Compound & Symmetry & Theory & Formation energy [eV/atom] \\
\hline
Hf2CuAs4 & P-4m2 & r2SCAN & -0.68 \\